We ran DFT-HSE06 on ScOCl (space group Cmcm) and found that its calculated E_g^dir is 6.05 eV.
When Rb2TiO3 (space group Cmcm) is calculated with DFT-r2SCAN, the ΔE_f is -2.6 eV per atom.
When Sr10V6O25 (space group P-6) is calculated with DFT-HSE06, the calculated E_g is 3.5 eV.
When Na4Ti11O24 (space group Cmcm) is calculated with DFT-r2SCAN, the D_calc is 3.53 g/cc, the energy above the convex hull of competing phases is 7 meV per atom and the cohesive energy per atom is 6.32 eV per atom.
We ran DFT-r2SCAN on Li7BiO6 (space group R3) and found that its conduction-band effective mass is 0.85 m0.
We ran DFT-HSE06 on TlNbO3 (space group C2/c) and found that its calculated E_g^dir is 1.68 eV and its calculated electronic band gap E_g with SOC included is 1.56 eV.
We ran DFT-HSE06 on Li3SbS4 (space group I-42m) and found that its net magnetic moment μ is 0.0 Bohr magnetons per atom.
When CsBa2Au2Cd (space group P4/mmm) is calculated with DFT-PBE, the D_calc is 6.61 g/cc, the energy above the convex hull of competing phases is 84 meV per atom, the cohesive energy per atom is 2.34 eV per atom and the DOS(E_F) is 1.06 per eV per atom.
When Os2Au3Al3 (space group P4/mmm) is calculated with DFT-r2SCAN, the ΔE_f is -0.4 eV per atom.
When Zn3RuS8 (space group R-3) is calculated with DFT-r2SCAN, the net magnetic moment μ is 0.0 Bohr magnetons per atom.
When KHfS2 (space group R-3m) is calculated with r2SCAN+rVV10, the D_calc is 5.41 g/cc, the energy above the convex hull of competing phases is 22 meV per atom, the cohesive energy per atom is 5.16 eV per atom and the DOS(E_F) is 0.33 per eV per atom.
When CsCuS2 (space group Cmcm) is calculated with r2SCAN+rVV10, the net magnetic moment μ is 0.0 Bohr magnetons per atom.
We ran r2SCAN+rVV10 on NbWO5(ClO2) (space group P-1) and found that its lowest optical phonon frequency is 56 cm-1, its max. Gamma-point phonon frequency (incl. LO/TO splitting) is 986 cm-1, its total width of the hyperbolic bands is 652 cm-1 and its lowest polar phonon frequency is 100 cm-1.
We ran DFT-PBEsol on SrCuPb (space group P63/mmc) and found that its calculated E_g is 0.0 eV.
We ran DFT-r2SCAN on rock-salt LaP (space group Fm-3m) (temperature: 300) and found that its intrinsic Seebeck coefficient S at 300 K (consensus of both scattering models) is -110 μV/K.
When Rb2NaBiCl6 (space group Fm-3m) is calculated with the Bethe-Salpeter equation (on r2SCAN's bands), the S_1 exciton binding energy (BSE) is 1.138 eV, the energy of the first bright exciton relative to the lowest singlet exciton is 0.000 meV, the total oscillator strength of the lowest bright exciton is 2.01 per nm³, the first bright exciton's oscillator strength in its most strongly absorbed polarisation is 2.0 per nm³ and the exciton singlet–triplet splitting is 819.9 meV.